DFT results

According to LDA, Mg2ZrN2 [#164] (-2% strain applied along the [0001] axis) has a DOS within ~0.2 eV of EF of 0.245 states/eV per atom. At the vdW-DF2 level, LaYCu2Ge2 [#164] shows a DOS within ~0.2 eV of EF of 0.289 states/eV per atom. According to AM05, IrPdIn [#12] has a DOS within ~0.2 eV of EF of 0.791 states/eV per atom. According to LDA, Cu2In2Sn [#164] has a DOS within ~0.2 eV of EF of 0.327 states/eV per atom. According to PBEsol, ZrTi2CuO [#140] (lattice fixed to that of ZrTi2PdO) has a DOS within ~0.2 eV of EF of 0.890 states/eV per atom. According to r²SCAN, Ti2VMoN2 [#44] (-3% strain applied along the [001] axis) has a DOS within ~0.2 eV of EF of 0.662 states/eV per atom, a total energy per atom referenced to zero strain of 6.379 meV/atom and an axial stress under uniaxial loading (tensile positive) of -5.496 GPa. At the OFR2 level, BaScB2O6 [R-3] shows a DOS within ~0.2 eV of EF of 0.557 states/eV per atom. At the r2SCAN-L level, Pd2B [#12] (lattice fixed to that of Ni2B) shows a DOS within ~0.2 eV of EF of 0.231 states/eV per atom. According to LDA, Bi2Ga2STe5 [#160] has a DOS within ~0.2 eV of EF of 0.203 states/eV per atom. According to HISS, Ru3Rh [#25] has a DOS within ~0.2 eV of EF of 0.700 states/eV per atom and an average Fermi velocity of 6.208 10⁵ m/s. At the PBEsol level, Al3BN3Sb [#156] shows a DOS within ~0.2 eV of EF of 0.129 states/eV per atom. At the r²SCAN level, SrCaPt2Ga [#44] (ε_biax = -0.5% in the (010) plane) shows a DOS within ~0.2 eV of EF of 0.361 states/eV per atom, a total energy per atom referenced to zero strain of 0.579 meV/atom and a ⟨σ∥⟩ (tension positive) of -0.768 GPa. According to r²SCAN, HfTiNi2W2 [Imm2] has a DOS within ~0.2 eV of EF of 1.157 states/eV per atom. At the M11-L level, Ag3Au5 [Amm2] shows a DOS within ~0.2 eV of EF of 0.263 states/eV per atom. At the BEEF-vdW level, hcp tin [#194] shows a DOS within ~0.2 eV of EF of 0.550 states/eV per atom, an intraband plasma frequency ωp (isotropic average) of 9.653 eV, an unscreened plasma energy in the basal plane of 9.469 eV, an intraband plasma frequency ωp (E ∥ c) of 10.01 eV, a ρ0λ averaged over transport directions of 7.249 10⁻¹⁶ Ω m² and a resistivity–mean free path product in the basal plane of 7.575 10⁻¹⁶ Ω m². According to HSE06, TiAu2Zn [#123] (lattice fixed to that of ScAu2Zn) has a DOS within ~0.2 eV of EF of 0.449 states/eV per atom, a spin polarization near EF of 16.92 % and a largest atomic spin magnetic moment of 1.029 μB. At the revTPSS level, Hf4N [Pm-3m] (-0.75% uniaxial strain along [001]) shows a DOS within ~0.2 eV of EF of 0.859 states/eV per atom, a total energy per atom referenced to zero strain of 0.606 meV/atom and an axial stress under uniaxial loading (tensile positive) of -1.448 GPa. According to PBEsol, PtHg2Zn3 [#123] has a DOS within ~0.2 eV of EF of 0.288 states/eV per atom, an elastic modulus C11 of 131.1 GPa, an elastic modulus C12 of 70.74 GPa, an elastic modulus C13 of 84.32 GPa, an elastic modulus C33 of 106.9 GPa and an elastic modulus C44 of -10.21 GPa. At the HSE06 level, TaMn [#221] shows a DOS within ~0.2 eV of EF of 0.175 states/eV per atom and an average Fermi velocity of 8.395 10⁵ m/s. According to PBEsol, Nb3Zn2 [I4/mmm] (on the lattice of Nb3Au2) has a DOS within ~0.2 eV of EF of 0.804 states/eV per atom, an intraband plasma frequency ωp (isotropic average) of 4.361 eV, an unscreened plasma energy in the basal plane of 4.304 eV, an intraband plasma frequency ωp (E ∥ c) of 4.473 eV, a ρ0λ averaged over transport directions of 10.93 10⁻¹⁶ Ω m² and a resistivity–mean free path product in the basal plane of 10.93 10⁻¹⁶ Ω m². At the HSE06 level, Au2PdSn [#160] (lattice fixed to that of Au2CuSn) shows a DOS within ~0.2 eV of EF of 0.312 states/eV per atom and an average Fermi velocity of 10.30 10⁵ m/s. At the rSCAN level, ScNiRhSi2 [#119] shows a DOS within ~0.2 eV of EF of 0.571 states/eV per atom. According to BEEF-vdW, Sr2PdPtCd6 [#38] (remark: doubtful) has a DOS within ~0.2 eV of EF of 0.503 states/eV per atom. According to HISS, CaLa2Cd3 [#123] (lattice fixed to that of CaLa2Zn3) has a DOS within ~0.2 eV of EF of 0.714 states/eV per atom.